Calculated properties

Crystal; System; Method; Remark; Result
the reaction SiH4* + Cl* → SiH3* + HCl* on Mo(110) precovered with 5.3 Cl per nm²; 1.12 nm² cell; rev-vdW-DF2; "not checked against measurements; the layer rearranges into a higher form than its reference, and a lower one may exist; it may split as it lands; an adsorbed state may be short-lived"; reaction energy with each species adsorbed separately 1.38 eV
reaction Ru(C6H6)* → Ru(cyclo[CCHCHCHCHCH])* + H* on Ru(10-15); -; r2SCAN+rVV10//rev-vdW-DF2; this method puts whole depositions too far uphill; reaction energy with each species adsorbed separately -0.07 eV
low-cristobalite SiO2(101) with 4.9 single silanol groups per square nanometre; "reaction O-Hf(NEtMe)3* + O3 → O-Hf(NEtMe)2(NMeCHMe-OOOH)* (oxidant's insertion; following O-H* + Hf(NEtMe)4 → O-Hf(NEtMe)3* + HNEtMe; the grafted Hf is bonded to one O and one OH of the surface), slab model with a 1.63 nm² lateral cell"; rev-vdW-DF2//r2SCAN+rVV10; not checked against measurements; reaction energy relative to the separated reactants -2.07 eV